Simulation summary

formula	symmetry	system	functional	remark	result
Ta2Ru3IrAl2	P4mm, No. 99	-	r²SCAN	-	mean density of states in a window of roughly ±0.2 eV centred on E_F 0.474 states/eV per atom
Co2InAg3Cu4	Amm2, No. 38	-	HSE06	doubtful: it includes the strain energy of another functional's geometry	ΔE_f 0.06 eV/atom
Sr4Pt3Ga	Pmm2	neutral Ga-on-Pt antisite (next to 2 Ga), 32-atom cell	GGA-PBEsol	-	mean density of states in a window of roughly ±0.4 eV centred on E_F 0.482 states/eV per atom
CaYNi2As2	P-3m1, No. 164	neutral vacant Ca site (Va_Ca), 24-atom cell, chemical potentials of the pure elements	r²SCAN	-	formation energy E_f 3.81 eV
scheelite-type scandium vanadate	I4_1/a, No. 88	W replacing vanadium (W_V), 1 of 8 replaced	GGA-PBEsol	-	net μ_spin per cell 1 μ_B; maximum atom-resolved spin moment 0.149 μ_B
VSn2	I4/mcm, No. 140	(100)-oriented surface, slab thickness = 10.0 Å	GGA-PBEsol	-	vacuum work function 4.53 eV
Y3O4Br	Cmcm, No. 63	I replacing Br (I_Br), 1 of 4 replaced	RS-DDH	-	calculated max. energy gap near E_F 6.508 eV; calculated occupied-unoccupied gap 6.508 eV
ScSe2	-	Zr replacing Sc (Zr_Sc) in a sheet, 1 of 12 replaced	r²SCAN	-	calculated max. energy gap near E_F 0.842 eV; calculated occupied-unoccupied gap 0.842 eV
InGa4AsSb4	Cm	-	HISS	-	calculated bandgap 0.75 eV
MnNiCu2	I-4m2, No. 119	(100)-oriented surface, slab thickness = 7.2 Å	MS-B86bl	-	vacuum work function 4.16 eV
Mn6Co5Pt	Immm, No. 71	-	HSE06	-	mean density of states in a window of roughly ±0.4 eV centred on E_F 0.528 states/eV per atom; spin polarization P close to the Fermi level -45.81 %; maximum atom-resolved spin moment 3.660 μ_B
ordered In0.75Ga0.25Te	Cmmm, No. 65	-	HSE06	-	mean density of states in a window of roughly ±0.4 eV centred on E_F 0.378 states/eV per atom
Mo2VReTe8	Imm2	neutral Te vacancy (site 4 of 4), 24-atom cell	rVV10	doubtful: the moment doesn't fit the electron count, so bands are partly filled on this k-mesh	net μ_spin per cell 0.965 μ_B; maximum atom-resolved spin moment 0.911 μ_B
MnFeAl4	P4/mmm, No. 123	-	TM	-	total magnetic moment per atom 0.16 μB per atom
Zr4PtSi	P4/mcc, No. 124	Ta replacing Zr (Ta_Zr), x_Ta = 12.5%	r2SCAN+SOC	-	mean density of states in a window of roughly ±0.4 eV centred on E_F 0.814 states/eV per atom
Hf2NiGe2	C2/m	(010) surface, 7.8 Å film	LDA	doubtful: it includes the strain energy of another functional's geometry	E_surf 2.52 J m⁻²